{"formula": "cubic BAs", "sg": "F-43m", "case": "Mn on B's site, in its lowest form at each charge", "xc": "hybrid DFT (HSE06)", "remark": "a charge isn't stable at this strain; not checked against measurements", "ΔE_f at +2% biaxial strain in the (001) plane, lowest-energy defect orientation, q = +1, E_F = E_VBM [meV]": -373, "strain-induced shift in formation energy for the lowest-energy defect orientation, uniaxial stress along [110], -1% strain, q = +1, E_F = E_VBM [meV]": 144}
{"formula": "diamond-cubic Ge", "sg": "Fd-3m", "case": "Al on Ge's site next to interstitial F, in its lowest form at each charge", "xc": "hybrid DFT (HSE06)", "remark": "a charge isn't stable at this strain", "ΔE_f at +2% biaxial strain in the (001) plane, lowest-energy defect orientation, q = -2, E_F = E_VBM [meV]": -489}